Computed values

DFT (PBEsol) predicts that Ga at the Ge position (GaGe) in CCr3Ge (Cmcm, orthorhombic) (1 in 6) (remark: doubtful) has a total spin magnetic moment of the cell of 5.214 μ_B.